Simulation summary

| crystal | symmetry | case | theory | remark | result |
|---|---|---|---|---|---|
| Mn₂FeSi | F4̄3m | (1 1 0) surface, slab: large | RPBE | - | N adsorption energy (RPBE) -1.21 eV; O adsorption energy (RPBE) -1.00 eV; RPBE adsorption energy of N relative to that of O -0.201 eV |
| La₂NBr₂ | R3̄m | (101̄7) surface | r²SCAN+rVV10 | - | electron work function 2.43 eV |
| LuPtIn | P6̄2m | - | r2SCAN | - | density ρ 12.93 g/cm^3; energy above the lowest-energy combination of other phases -59 meV/atom; cohesive energy (E_coh) 5.22 eV per atom; N(EF) 0.67 per eV per atom |
| Ti₅TaC₃ | C2/m | (0 1 0) surface | r2SCAN | on (010), next to Ti | E_ads(dissociated H₂, adjacent fragments, r2SCAN) -2.26 eV |
| Ag₂HgSnS₄ | Pmn2₁ | V_Ag×, under silver-rich conditions | r²SCAN+rVV10 | - | formation energy E_f 0.80 eV |
| Nd₂Rh₄In₃ | Cmce | - | r2SCAN | - | shear modulus G 41 GPa; E-modulus 109 GPa |
| TiMoN₂ | Pmmn | - | HSE06 | - | mean atomic volume 9.5 Å³ per atom |
| Th₂Ag | I4/mcm | - | r²SCAN+rVV10 | - | density ρ 11.50 g/cm^3; energy above the lowest-energy combination of other phases 20 meV/atom; cohesive energy (E_coh) 5.35 eV per atom; N(EF) 1.21 per eV per atom |
| In₈Se | I4/mmm | - | r²SCAN+rVV10 | - | density ρ 7.14 g/cm^3; energy above the lowest-energy combination of other phases 91 meV/atom; cohesive energy (E_coh) 2.71 eV per atom; N(EF) 0.43 per eV per atom |
| TiFeB₃ | Cmcm | - | r2SCAN | - | net magnetic moment μ 0.00 μ_B/atom |
| Gd₇Ni₂Te₂ | Imm2 | - | r²SCAN+rVV10 | - | bulk modulus B 61 GPa |
| Pt2Si | I4/mmm | (101) surface | r2SCAN | on (101), next to Pt | kinetic barrier to dissociation of surface-bound H₂S with the r2SCAN meta-GGA 0.63 eV; E_ads(dissociated H₂S, adjacent fragments, r2SCAN) -0.50 eV; ETS for H₂S dissociation in r2SCAN -0.025 eV |
| Bi₂SiSe₄ | R3̄m | (0001) surface | r²SCAN+rVV10 | - | ionization potential (IP) 5.56 eV |
| MnCo2Ga3 | P4/mmm | - | r2SCAN | - | elongation of the Wulff shape 1; flatness of the Wulff polyhedron 1.04; mean surface energy of the equilibrium morphology 1.387 J/m^2; nanoparticle formation energy (size 5 nm) -0.034 eV per atom; sphericity of the equilibrium crystal shape 0.91 |
| NiCdIn4 | I4/mcm | (100) surface, no spin | r2SCAN | - | electron work function 4.06 eV |
| Ba7B4S13 | C2/c | - | HISS | - | band gap calculated with HISS 3.78 eV; theoretical HISS minimum direct gap minus fundamental gap 0.01 eV |
| MgSeO₄ | Pnma | - | HSE06 | - | theoretical band gap Eg 5.59 eV |
| LuAcO₃ | Pnma | - | HSE06 | - | theoretical minimum direct band gap 5.77 eV |
| Ti₈Ru₇Al₁₅ | Imm2 | treated as non-magnetic | r2SCAN | - | mean atomic volume 15.0 Å³ per atom |
| Cu₃InTe₄ | P4̄m2 | - | r²SCAN+rVV10 | - | density ρ 6.25 g/cm^3; energy above the lowest-energy combination of other phases 34 meV/atom; cohesive energy (E_coh) 3.28 eV per atom; N(EF) 0.45 per eV per atom |
| Sr2Ti6O11N2 | C2/m | - | r2SCAN | - | net magnetic moment μ 0.00 μ_B/atom |
| Cu2Sb-type MnAlGe | - | - | r2SCAN | - | specific surface energy of the easiest face in its most favourable termination 1.19 J/m^2; WF of the most easily formed facet in its most stable termination 4.80 eV |
| LaZnGeO | P4/nmm | V_O× | r2SCAN | - | M_tot(with vacancy) − M_tot(pristine) 0.00 μ_B |
| HfNi₂ | I4/mmm | (1 1 2) surface, treated as non-magnetic | r2SCAN | perhaps lowered by a distortion | specific surface energy 1.99 J/m^2 |